First-principles data

When IrPtPd2Si4 (space group Pm) is calculated with r2SCAN+rVV10, the density of states within about 0.4 eV of the Fermi level is 0.216 states/eV per atom.
We ran LDA on a sheet of GaAlO3 (space group R3m) (3 layers) (remark: doubtful) and found that its work function is 4.61 eV.
We ran PBE on ordered Ta0.5Nb0.5N (space group P-6m2) and found that its lattice constant a is 2.955 Å and its lattice constant c is 5.782 Å.
When the (010) surface of Na3PN2O6 (space group Imm2) (10.5 Å film) is calculated with r²SCAN, the electron affinity is 2.80 eV.